First-principles data

formula	space group	method	net magnetic moment μ [μB per atom]
orthorhombic Gd3TaO7	Pnma, #62	r²SCAN	0.0
triclinic Ba3NbO6	P1, #1	r²SCAN	0.1